| formula | case | functional | indium-115 quadrupole coupling constant eQV_zz/h [MHz] | local spin population from Voronoi analysis [electrons] |
|---|---|---|---|---|
| cubic In2O3 | Ag on the In site, charge -1, spin 1/2, on the In site with 6 O at a mean 2.19 Å, about C2 symmetry, nucleus: In with 6 O at 2.15 to 2.19 Å, 3.75 Å from the atom with the most spin, mean of 2 alike | PBEsol on HSE06 geometries | 158 | 0.002 |